DFT results

Within HSE06, Zn$_3$CdSb$_8$ (space group P1) is found to have a max. Γ phonon freq. (computed cell) of 201.1 cm-1 and an excess enthalpy over a mechanical mixture of Pna21 ZnSb$_2$ and Pna21 CdSb$_2$ of 5.099 meV atom⁻¹.
Within HSE06, Al2Ga2GeAs2Se (space group C2) is found to have a max. Γ phonon freq. (computed cell) of 381.2 cm-1 and an excess enthalpy over a mechanical mixture of I$\bar{4}$2m Ga$_4$GeAs$_2$Se and I$\bar{4}$2m Al$_4$GeAs$_2$Se of 0.101 meV atom⁻¹.
Hg$_2$SSe (space group P$\bar{4}$m2) was studied in PET-MAD-S 1.6 (machine-learned potential), where its max. Γ phonon freq. (computed cell) equals 252.0 cm-1.
Within r²SCAN, KNaC$_2$N$_2$ (space group C2/c) is found to have a max. Γ phonon freq. (computed cell) of 2146 cm-1.
LuScS2Cl2 (space group Pmm2) was studied in PET-OMAD-S+D3(BJ) (machine-learned potential), where its max. Γ phonon freq. (computed cell) equals 332.0 cm-1.
Within r²SCAN, AlInGa2O4F4 (space group Amm2) is found to have a max. Γ phonon freq. (computed cell) of 761.5 cm-1 and an excess enthalpy over a mechanical mixture of P3m1 AlGa$_3$O$_4$F$_4$ and P3m1 AlIn$_3$O$_4$F$_4$ of 30.37 meV atom⁻¹.
Within LDA, post-perovskite MgGeO3 (space group Cmcm) is found to have a max. Γ phonon freq. (computed cell) of 750.0 cm-1.
Ga$_2$CO (space group P$\bar{4}$m2) was studied in r²SCAN, where its max. Γ phonon freq. (computed cell) equals 764.6 cm-1.